First-principles data

Q: What does PBEsol give for Bi2MnO6 (#162) (remark: not the ground state)?
A: The transverse sound velocity vt of the polycrystalline aggregate is 2.618 km/s and the Debye characteristic temperature from elastic data is 377.8 K.